Computed values

Au6ZnAl (space group No. 187) was studied in r2SCAN (remark: elastically unstable), where its C11 equals 185 GPa, its C12 equals 140 GPa, its C13 equals 130 GPa, its C33 equals 183 GPa and its C44 equals -3.6 GPa.
In experiments on Gd2O3 (cubic C-type, Ia-3), the bulk modulus is 188 GPa (pressure derivative fixed at 4). In experiments on Gd2O3 (cubic, Ia-3), the Poisson's ratio is 0.276 (293 K) and the density is 7.65 g/cm³ (theoretical density). In experiments on Gd2O3 (monoclinic, C2/m), the shear modulus is 58 GPa (polycrystal, 293 K, zero porosity, read from graph). In experiments on Gd2O3 (phase not stated), the Young's modulus is 124 GPa (ceramic, containing about 2% Tb, sintered at 1500 C). gadolinia (Gd2O3) (space group No. 167) was studied in r2SCAN, where its modulus of rigidity (G) equals 58.4 GPa, its elastic modulus (E) equals 154 GPa, its Poisson's ratio equals 0.31, its theoretical density equals 7.87 g/cm3, its bulk modulus equals 131 GPa and its universal anisotropic index equals 0.26.
Cr2FeGaN (space group No. 123) was studied in r2SCAN, where its bulk modulus B equals 130 GPa.
Within r²SCAN+rVV10, K2PuS3 (space group No. 12) is found to have a calculated band gap Eg of 0.63 eV.
SrIrIn (space group C2/m) was studied in r2SCAN, where its interband imaginary permittivity ε″ at 3 eV equals 12 and its interband imaginary permittivity ε″ at 5 eV equals 5.1.
Tm3Rh4Ge13 (space group No. 223) was studied in r2SCAN, where its distance between the nearest rhodium and germanium atoms equals 2.47 Å, its dNN(Ge–Ge) equals 2.61 Å and its distance between the nearest thulium and germanium atoms equals 3.09 Å.
CaLa4Zn5 (space group No. 123) was studied in r2SCAN, where its σ_abs/V for a small spherical nanoparticle in water at λ = 400–700 nm equals 22 μm²/μm³ and its σ_abs/V for a small spherical nanoparticle in water at λ = 700–1350 nm equals 5.1 μm²/μm³.
HfNbMoIr (space group No. 216) was studied in r2SCAN, where its DOS at EF equals 0.26 per eV per atom.